Simulation summary

At the rev-vdW-DF2 level, SiH(NMe2)3 adsorbed on Ru(0001), with a quarter layer of O in hcp hollows (2×2) (undissociated, 0.99 molecules/nm²) (remark: at best metastable, as a reacted form is lower in r2SCAN+rVV10) shows a shortest bond from adsorbate H to surface Ru of 2.05 angstrom.